Simulation summary

[HSE06 on r2SCAN geometries] amorphous ternary oxide containing indium and gallium in a mole ratio of 1 to 1, O atom (bonded to 3 In; 3.28 Å from the defect) at an O vacancy holding one H (charge +1; as H on metal; the missing O was bonded to 1 In and 2 Ga; nearest metals Ga at 1.9 Å, In at 2.3 Å, Ga at 2.8 Å, In at 3.5 Å and In at 3.6 Å) (remark: such values missed their lab check; a learned potential made the glass): oxygen-17 quadrupolar coupling C_Q = -3.97 MHz
[HSE06 on r2SCAN geometries] amorphous In-Ga-Zn-O (In:Ga:Zn = 1:1:4), O atom (bonded to 1 Ga and 2 Zn; 2.96 Å from the defect) at an O vacancy with one H 3.4 Å away (charge -1; as H on metal; the missing O was bonded to 1 Ga and 2 Zn; the metals nearest to the vacant site are Zn at 1.6 Å, Zn at 1.7 Å, Zn at 2.1 Å, Zn at 2.2 Å and Zn at 3.3 Å) (remark: such values missed their lab check; a learned potential made the glass; it may ionize in a larger cell; metals trap two of the electrons, and in HSE06 such forms are almost never as stable as charge +1; includes a lasting rearrangement of the glass): oxygen-17 quadrupolar coupling C_Q = 4.70 MHz